{"formula": "lone Ru adatom at an A step (square microfacet) of Ru(0001), with Al at every third step-edge site", "xc": "transition-state theory on r²SCAN+rVV10 with PBEsol's prefactor", "remark": "this method missed its lab check on barriers; the slab's magnetism may be an artefact; the added element's arrangement is assumed", "rate constant k(25 °C) per path for hops along the step's lower edge [s⁻¹]": 2.1e-09, "rate constant k(100 °C) per path for hops along the step's lower edge [s⁻¹]": 4.3e-05, "rate constant k(250 °C) per path for hops along the step's lower edge [s⁻¹]": 3.4, "rate constant k(400 °C) per path for hops along the step's lower edge [s⁻¹]": 1800}
{"formula": "alpha-quartz silicon(IV) oxide", "case": "substitutional carbon impurity at the silicon site next to the oxygen vacancy, charge +2, atom: C with 3 O at 1.27 to 1.29 Å, part of the defect", "xc": "r²SCAN ΔSCF", "remark": "such values missed their lab check; less sure, as charge may have moved towards the hole", "final-state component of the C 1s CLS (vs. C_Si with q = 0) [eV]": -0.08}
{"formula": "S-decorated O vacancy near the interface of amorphous Al2O3 on amorphous In3GaZn2O8", "case": "0.4 Å into the a-In3GaZn2O8 from interface 1", "xc": "r2SCAN meta-GGA", "remark": "one site in one model; one charge is only metastable; the glass itself may hold the carrier; includes a wider rearrangement of the stack; the same calculation in HSE06 missed its lab check", "E(+2/+1) − E_V, with E_V of amorphous In3GaZn2O8 [eV]": 1.47}
{"formula": "perovskite CaTiO3 with 4 Sn for Ti in 8 formula units", "case": "one quasi-random cell, stress-free, space group P1, pseudocubic axes a ≤ b ≤ c, single domain at 0 K and fixed strain", "xc": "DFT (PBEsol)", "remark": "the same calculation in r2SCAN+rVV10 missed its lab check; the field probably drives it into or near another form; the cell is polar, so this may be a frozen ferroelectric's response; r2SCAN+rVV10 overestimates undoped CaTiO3's permittivity", "large-signal ε_r (E ∥ a, ±1 MV/cm)": 73.7, "induced dipole moment per unit volume along a at 1 MV/cm (stiffer bias polarity) [μC/cm2]": 3.89, "energy storage density (ESD) at 1 MV/cm in the stiffer of the ±a directions [J/cm³]": 1.82, "field-induced polarization along a at 1 MV/cm (softer sense) [μC/cm2]": 8.99, "a-axis stored energy density U at 1 MV/cm for the softer polarity [J/cm³]": 4.47}
{"formula": "CH4 adsorbed on the Mo/N-terminated (001) surface of β-Mo2N", "xc": "RPBE//rev-vdW-DF2", "remark": "the same calculation in rev-vdW-DF2 missed its lab check", "chemisorption or physisorption energy (negative if bound) [eV]": 0.19}
{"formula": "the gas-phase ion-pair formation e⁻ + SnClI2 → SnClI⁺ + I⁻ + e⁻", "xc": "r²SCAN-D4//ωB97X-D3(BJ)", "remark": "not checked against measurements", "0 K thermochemical threshold energy [eV]": 7.19}
{"formula": "the reaction SiI* + H* → HI* + Si* on Si-terminated hexagonal MoSi2(10-11)", "xc": "r²SCAN+rVV10//rev-vdW-DF2", "remark": "the same calculation in rev-vdW-DF2 missed its lab check; no saddle was found on the path", "proposed-path barrier height with the reactants adsorbed far apart as the zero of energy [eV]": 1.92}
{"formula": "a parallel bilayer of InSe midway between AbbA BccB and AbbA CaaC stacking", "case": "at -1% biaxial strain, sites lettered from the bottom, anions in capitals", "xc": "DFT-LDA", "remark": "not checked against measurements", "ΔE vs. AbbA BccB stacking [meV per unit cell]": 19.50, "interlayer separation measured between the facing planes of atoms [angstrom]": 3.048}
{"formula": "F-transfer step from adsorbed CF4 to the Rh(211) surface, CF4* → CF3* + F*", "xc": "r²SCAN+rVV10//rev-vdW-DF2", "remark": "not checked against measurements; the slab's lower magnetic state isn't used", "reaction energy relative to isolated adsorbed species, without coadsorbate interactions [eV]": -0.95}
{"formula": "amorphous InGaZnO4 (cooled at 3 K/ps)", "case": "O atom (bonded to 2 In and 1 Zn; 3.17 Å from the defect) at interstitial H (charge +1; as a hydroxyl; nearest metals Zn at 2.5 Å, In at 2.6 Å, Ga at 2.9 Å, Zn at 2.9 Å and Zn at 3.1 Å)", "xc": "HSE06 on r²SCAN geometries", "remark": "such values missed their lab check; a learned potential made the glass; includes a lasting rearrangement of the glass", "¹⁷O quadrupole coupling constant (C_Q) [MHz]": 4.88}
{"formula": "a-In–Ga–Zn–O with cation ratio In:Ga:Zn = 1:1:2", "case": "O atom (bonded to 1 In and 2 Zn; 3.68 Å from the defect) at an O vacancy (charge 0; the missing O was bonded to 1 Ga and 2 Zn; nearest metals Ga at 1.5 Å, Zn at 1.6 Å, Zn at 2.0 Å, Zn at 3.5 Å and Zn at 3.6 Å)", "xc": "r2SCAN meta-GGA", "remark": "not checked against measurements; a learned potential made the glass; with the core hole its sign may differ", "O 1s BE shift (initial state only) vs. mean O BE of the defect-free film [eV]": -0.41, "initial-state ΔBE(O 1s) vs. the same atom without the defect [eV]": 0.06}
{"formula": "gas-phase dissociation SbCl2(OEt) → SbCl2 + OEt", "xc": "r²SCAN-D4//ωB97X-D3(BJ)", "remark": "not checked against measurements; a structure keeps a stray imaginary mode", "BDE at 0 K [eV]": 2.92}
{"formula": "the gas-phase reaction PH2(NMe2) → PH + HNMe2", "xc": "transition-state theory on CCSD(T)//PBE0-D3(BJ)", "remark": "not checked against measurements; the products need a change of spin", "log10 of the high-pressure-limit rate constant in s⁻¹ at 200 °C": -10.7, "log10 of the high-pressure-limit rate constant in s⁻¹ at 300 °C": -6.5, "log10 of the high-pressure-limit rate constant in s⁻¹ at 400 °C": -3.6}
{"formula": "wurtzite GaN", "sg": "P63mc", "case": "As on N's site, with the pure elements as reservoirs", "xc": "HSE06 hybrid DFT", "remark": "not checked against measurements", "defect formation enthalpy with the Fermi energy at midgap [eV]": 3.53, "defect charge state q (E_F at midgap) [e]": 0.00, "formation energy E_f of the defect with charge +1 for a Fermi level at the top of the valence band [eV]": 2.90, "formation energy E_f of the defect with charge 0 for a Fermi level at the top of the valence band [eV]": 3.53}
{"formula": "single W atom on freestanding 1H-WSe2 monolayer with two adjacent Se vacancies in the top Se layer", "xc": "rev-vdW-DF2 on r²SCAN+rVV10 geometries", "remark": "the same calculation in r2SCAN+rVV10 missed its lab check", "E_b at the lowest-energy site, relative to the free atom (positive = bound) [eV]": 6.21, "energy of the transition state for crossing the sheet, with the free atom as zero [eV]": -4.47, "energy at the most stable site relative to an adatom on the pristine sheet [eV]": -4.89, "energy change from an adatom on the pristine sheet to the transition state for crossing the sheet [eV]": -3.15}
{"formula": "2H-WSe2", "sg": "P63/mmc", "case": "Pd on W's site", "xc": "r²SCAN+rVV10 with HSE06 band edges", "remark": "less sure for a partly filled d or f shell; a charge may not be stable", "E(-1/-2) - E_VBM [eV]": 1.38, "E_CBM - E(-1/-2) [eV]": 0.12}
{"formula": "the gas-phase ion-pair formation e⁻ + Cu(N2) → Cu⁻ + N2⁺ + e⁻", "xc": "B2GP-PLYP-D3(BJ)//ωB97X-D3(BJ)", "remark": "not checked against measurements", "0 K thermochemical threshold energy [eV]": 14.51}
{"formula": "Al3Ta", "sg": "I4/mmm", "case": "(211) surface, outer planes as cut: Ta/Al/Al/Al at depths of 0.0/0.4/0.8/1.3 Å, axes: 3.8 × 3.8 × 8.6 Å", "xc": "rev-vdW-DF2", "remark": "not checked against measurements", "E_surf (at mid-range chemical potentials) [J m-2]": 2.7, "E_surf (Al-poor limit) [J m-2]": 2.6, "E_surf (Al-rich limit) [J m-2]": 2.8}
{"formula": "gaseous Fe(CO)2(NO)2", "case": "name: dicarbonyldinitrosyliron", "xc": "ωB97X-D3(BJ)", "vibrational zero-point energy [eV]": 0.826}
{"formula": "threefold-coordinated Si atom with one dangling bond and three O neighbours, near the interface between SiO2 and Si0.75Ge0.25(110) strained to the Si lattice", "case": "4.3 Å into the amorphous SiO2 from interface 2, total charge 0, reaction: Si• + H2O → Si-OH + H", "xc": "RPBE", "remark": "one path at one site in one model; an end point may not be fully relaxed; not checked against measurements", "barrier for the forward reaction [eV]": 0.04, "energy of the transition state relative to the final state [eV]": 0.47, "reaction energy [eV]": -0.43}
{"formula": "Re2Al", "sg": "No. 139", "case": "random distribution of rhenium vacancies, concentration 9% on the rhenium sublattice, 6.2 per 100 sites overall", "xc": "DFT (PBEsol)", "RMS atomic displacement from lattice sites [angstrom]": 0.10, "largest principal strain against the perfect crystal at equal volume (in any cell, uncertain by up to 2 points) [%]": 2.2}
{"formula": "T-phase (P4mm) BaTiO3 (001) layer between two grounded Pt (001) contacts", "case": "21 cation planes thick, ending in BaO, fcc Pt strained to fit the film, abrupt single-domain model, planes counted from the interface that the polarization points away from", "xc": "r²SCAN+rVV10", "remark": "not checked against measurements", "average Bader charge of the cations in cation plane 19 [e]": 1.57, "average Bader charge of the cations in cation plane 20 [e]": 2.27, "average Bader charge of the cations in cation plane 21 [e]": 1.54}
{"formula": "amorphous Ga2O3", "case": "O atom (bonded to 3 Ga; 2.83 Å from the defect) (the higher in coupling of 2 such) at an O vacancy holding one H (charge +1; as H on metal; the missing O was bonded to 3 Ga; nearest metals Ga at 1.8 Å, Ga at 2.0 Å, Ga at 2.9 Å, Ga at 3.0 Å and Ga at 3.4 Å)", "xc": "HSE06 on r²SCAN geometries", "remark": "such values missed their lab check; a learned potential made the glass", "¹⁷O quadrupole coupling constant (C_Q) [MHz]": 5.37}
{"formula": "a-In–Ga–Zn–O with cation ratio In:Ga:Zn = 2:1:2", "case": "O atom (bonded to 2 In and 2 Zn; 3.76 Å from the defect) at interstitial H (charge +1; as a hydroxyl; nearest metals Ga at 2.3 Å, Ga at 2.5 Å, Zn at 2.7 Å, Ga at 3.3 Å and In at 3.3 Å)", "xc": "r2SCAN meta-GGA", "remark": "such values missed their lab check; a learned potential made the glass; includes a lasting rearrangement of the glass", "¹⁷O quadrupole coupling constant (C_Q) [MHz]": 1.92, "asymmetry parameter of the nuclear quadrupole interaction": 0.88}
{"formula": "missing nitrogen atom near the interface of Al0.25Ga0.75N coherently grown on GaN(0001)", "case": "4.2 Å into the GaN from interface 1, the Ga face, (0001), of GaN against Al0.25Ga0.75N, at a site bonded to 4 Ga, Fermi level at the VBM of GaN, against N2 molecules", "xc": "HISS", "remark": "one site in one model; not checked against measurements", "E^f (q = +3) [eV]": -0.71, "E^f (q = +2) [eV]": 0.23, "E^f (q = +1) [eV]": 1.09, "E^f (q = 0) [eV]": 4.71, "E^f (q = -1) [eV]": 8.38}
{"formula": "Si(001) surface covered with Si4O5N2", "case": "Si dangling bond (backed by three Si, a model of the Pb1 centre) with B in place of the Si near the interface, distance from interface 2 into the Si: 1.1 Å", "xc": "HISS", "remark": "one site in one model; one charge is only metastable; the same calculation in HSE06 missed its lab check", "thermodynamic transition level ε(0/-1) relative to the Si valence band maximum [eV]": 1.42}
{"formula": "dissociation of adsorbed CHCHCHC into CHCHCC* and H* on Si-terminated CoSi2(111)", "xc": "r²SCAN+rVV10//rev-vdW-DF2", "remark": "not checked against measurements", "reaction energy relative to isolated adsorbed species, without coadsorbate interactions [eV]": 0.47}
{"formula": "N substituting for O, with F added, near the a-Al2O3/a-InGaZnO4 interface", "case": "6.5 Å into the a-InGaZnO4 from interface 1", "xc": "HSE06 hybrid DFT", "remark": "one site in one model; includes a wider rearrangement of the stack; an unsure charge correction; its depth differs with its charge; not checked against measurements", "ΔE_pass relative to F2 molecules, E_F at mid-gap of a-InGaZnO4 (negative = exothermic) [eV]": -3.63, "reaction energy of passivation by HF with release of 1/2 H2, Fermi level at midgap of amorphous InGaZnO4 (negative = exothermic) [eV]": -0.73}
{"formula": "Ca-doped polar orthorhombic ZrO2 (Pca2₁) with Ca on 3.12% of cation sites and charge-compensating vacancies on 1.56% of O sites", "case": "(001) epitaxial film, biaxial strain of +3%, alloy modelled by one Zr31CaO63 SQS, spatially uniform switching where the spacer layers turn polar and the polar layers turn into spacers", "xc": "r²SCAN+rVV10", "remark": "this method missed its lab check; the path passes a structure below both polar states; real films switch at far lower fields", "forward-switching intrinsic E_c, from the steepest gradient of the energy–polarization path [MV/cm]": 25.6, "intrinsic E_c from the steepest slope of the path (backward) [MV/cm]": 26.5}
{"formula": "Si(111), with one H on each top Si atom", "case": "etch step (*Si)3SiH + HBr(g) → (*Si)2SiHBr + *SiH (HBr breaking the Si-Si back bond), 1.15 nm² cell", "xc": "RPBE//r²SCAN+rVV10", "remark": "r2SCAN+rVV10 missed its lab check on barriers", "activation barrier relative to the adsorbed state [eV]": 1.83, "transition-state energy relative to the separated reactants [eV]": 1.88, "activation barrier in the reverse direction [eV]": 1.33, "E_a,overall (largest rise from any state to a later one) [eV]": 1.88}
{"formula": "single Ir adatom at an W-substituted B-type step of Ir(111), with every second edge atom replaced by W", "xc": "r²SCAN+rVV10", "remark": "the added element's arrangement is assumed", "ΔE(terrace → step foot) [eV]": -1.326}
{"formula": "the bcc V(110) / fcc Rh(111) junction", "case": "listed from the bottom up, strained by up to 2.5%, close-packed rows parallel", "xc": "r2SCAN meta-GGA", "remark": "an idealized interface", "interfacial separation between the underlying V and the overlying Rh [angstrom]": 2.09, "V–Rh distance of closest approach at the interface with Rh on top of V [angstrom]": 2.45}